Computed values

We ran r2SCAN on Gd3Al5O12 [Ia-3d] and found that its formation energy is -3.52 eV/atom. When AlBaPd₂ [Pmmn] is calculated with r2SCAN, the ρ is 6.55 g/cm^3, the energy above the convex hull of competing phases is -8 meV atom⁻¹, the cohesive energy per atom is 4.22 eV/atom and the total density of states (TDOS) at E_F is 0.33 per eV per atom.